First-principles data

Crystal & Symmetry & System & Method & Remark & Result \\
\hline
W & Pm-3n, No. 223 & C bound to a monovacancy, the lowest of the inequivalent W sites, C next to 6 W, including the vacancy's formation, C taken from diamond & r²SCAN+rVV10 on rescaled r²SCAN geometries & not checked against measurements & solution energy without ZPE correction 3.96 eV \\
NiSi & Pnma, No. 62 & vanadium atom occupying a silicon lattice site, Δμ_i ≤ 0 and vacancy E_f ≥ 0 as the only bounds on the rich limits, no limits from other compounds & optB86b-vdW on r²SCAN geometries & not checked against measurements & V impurity formation energy in the Ni-rich limit, referenced to bulk V 0.75 eV; V impurity formation energy in the Si-rich limit, referenced to bulk V 1.73 eV \\
an extra Ag atom in amorphous silicon oxycarbide with 9% C and no H & - & charge -1, Fermi level at mid-gap, mean over cells' lowest sites & PBEsol on r²SCAN geometries & not checked against measurements; the glass is a bond-switching model & solution energy relative to bulk Ag 3.00 eV; E_sol (ref. free Ag atom) -0.09 eV \\
AlRu & Pm-3m, No. 221 & iridium atom occupying a ruthenium lattice site (Ir_Ru), Δμ_i ≤ 0 and vacancy E_f ≥ 0 as the only bounds on the rich limits, no limits from other compounds & RPBE on r²SCAN geometries & not checked against measurements & Ir impurity formation energy in the Ru-rich limit, referenced to bulk Ir -0.82 eV; Ir impurity formation energy in the Al-rich limit, referenced to bulk Ir -2.09 eV \\
ZrB2 & P6/mmm & C trapped at a vacancy of B, C next to 3 B, including the vacancy's formation, C taken from diamond, removed B referred to the pure element & PBEsol on rescaled r²SCAN geometries & not checked against measurements & solution energy without ZPE correction 1.66 eV \\
NbB2 & P6/mmm, No. 191 & gold atom occupying a niobium lattice site (Au_Nb) & optB86b-vdW on r²SCAN geometries & not checked against measurements & Au impurity formation energy, referenced to bulk Au and bulk Nb 5.32 eV \\
cobalt interstitial in amorphous ZrSiO4 & - & defect charge +2, E_F at mid-gap, mean over cells (lowest-energy site in each) & HSE06 on r²SCAN geometries & not checked against measurements; a learned potential made the glass & E_sol (ref. free Co atom) -4.42 eV \\
iridium interstitial in amorphous Nb2O5 & - & defect charge +2, E_F at mid-gap, mean over cells (lowest-energy site in each) & DD-PBE0 on r²SCAN geometries & not checked against measurements; a learned potential made the glass; charge or spin leaves the guest in some cells; the glass settled further in some cells & E_sol (ref. free Ir atom) -5.19 eV \\
TiB2 & #191 & Zn atom occupying a B lattice site & RPBE on r²SCAN geometries & not checked against measurements; may not be converged with the cell's size & Zn impurity formation energy, referenced to bulk Zn and bulk B 4.16 eV \\
Al3Nb & I4/mmm, No. 139 & calcium atom occupying an aluminum lattice site (Ca_Al), lowest-energy inequivalent site & RPBE on r²SCAN geometries & not checked against measurements & Ca impurity formation energy, referenced to bulk Ca and bulk Al 2.49 eV \\
Hf & P6_3/mmc, No. 194 & interstitial boron atom (B_i), lowest-energy site, B coordinated by 6 Hf, B from B2H6 with H2 released & r²SCAN+rVV10 on rescaled r²SCAN geometries & the same calculation in r2SCAN missed its lab check on heats of solution & solution energy without ZPE correction -0.59 eV; impurity solution energy after r2SCAN zero-point correction -0.93 eV \\
Al2Pt & Fm-3m, No. 225 & rhenium atom occupying a platinum lattice site (Re_Pt), Δμ_i ≤ 0 and vacancy E_f ≥ 0 as the only bounds on the rich limits, no limits from other compounds & r²SCAN & not checked against measurements & Re impurity formation energy in the Pt-rich limit, referenced to bulk Re 3.70 eV; Re impurity formation energy in the Al-rich limit, referenced to bulk Re 0.80 eV \\
iron interstitial in amorphous Si3N4 & - & defect charge -1, E_F at mid-gap, mean over cells (lowest-energy site in each) & PBEsol on r²SCAN geometries & not checked against measurements; a learned potential made the glass; the guest binds to a flaw of the glass in some cells; this method may prefer other sites & solution energy relative to bulk Fe 2.16 eV; E_sol (ref. free Fe atom) -3.50 eV \\
TiAlN2 & I41/amd & interstitial Re, an ordered alloy & RPBE on r²SCAN geometries & not checked against measurements & solution energy of Re relative to bulk Re 10.32 eV \\
silicon interstitial in amorphous Ru50Zr50 & - & initially placed in the largest voids and relaxed, averaged over sites & PBEsol on r²SCAN geometries & not checked against measurements; a learned potential made the glass & solution energy relative to bulk Si -1.38 eV \\
calcium interstitial in amorphous Al3O3N & - & defect charge +2, E_F at mid-gap, mean over cells (lowest-energy site in each) & DD-PBE0 on r²SCAN geometries & not checked against measurements; a learned potential made the glass; the glass settled further in some cells & E_sol (ref. free Ca atom) -4.07 eV \\